First-principles data

Formula; Space group; System; Functional; Mean NN distance [Å]; Shortest Fe–neighbor distance in the first coordination shell [Å]; Longest Fe bond length in the first coordination shell [Å]
Pt3Fe; P4/mmm; +1.5% biaxial strain in the (001) plane, other dimensions held; PBEsol; 2.740; 2.740; 2.775